Computed values

Calculations on P42/mmc PtS(101) on P21/m HfS3(001) with r2SCAN+rVV10 yield a work of separation of 0.34 J/m², a shortest distance across of 2.54 Å and an interface dipole of 0.87 eV.
Calculations on Au(111) bonded to Mo<sub>2</sub>B(101) with r2SCAN+rVV10 yield a work of separation of 3.17 J/m², a contact angle of 0 degrees and a spacing of 2.05 Å.
With r2SCAN+rVV10, we obtain for CuAu(101) bonded to anatase-structured TiO<sub>2</sub>(101) (remark: this method failed a lab check: a work of adhesion's change between two substrates) a work of separation of 0.62 J/m², a work of adhesion (at most twice the metal's surface energy) of 0.62 J/m² and a contact angle of 124 degrees.
Calculations on P6<sub>3</sub>/mmc V<sub>2</sub>GaC(0001) on top of P-6m2 TaN(11-20) with r2SCAN+rVV10 yield a work of separation of 4.83 J/m², a shortest distance across of 2.08 Å and a contact potential of 0.17 eV.